Calculated properties

crystal; symmetry; case; method; remark; result
BCoNi; Fmmm; (100) plane strained biaxially by -3.6%; revTPSS; -; calculated Eg 0.00 eV
C2SiTi; P3m1; -; MACE-MPA-0 (machine-learned potential); -; volume 11.7 Å3/atom
F2I2KY; R3m; -; SevenNet-l3i5+D3(BJ) (machine-learned potential); without LO-TO splitting; highest-frequency Γ mode without LO–TO splitting 464 cm-1
AlBGaN3; P3m1; at 5 GPa; GGA-PBEsol; -; hole effective mass (harmonic mean over directions) 0.579 mₑ
Fe5Mn2Ni; Amm2; -; PET-OMat-S (machine-learned potential); -; incompressibility 163 GPa
CdTe4Zn3; Amm2; uniaxial ε_[001] = +2.4%, ε⊥ = 0; HSE06@PBE; -; calculated min. direct gap 1.493 eV
NbO6ScV; P-1; -; PBE+U; -; magnetization M 0.11 Bohr magnetons per atom
B2 LuIr; Pm-3m; -; DFT-LDA; doubtful; "density of states within about 0.2 eV of the Fermi energy 0.203 states/eV per atom; average Fermi velocity 2.423 10⁵ m/s"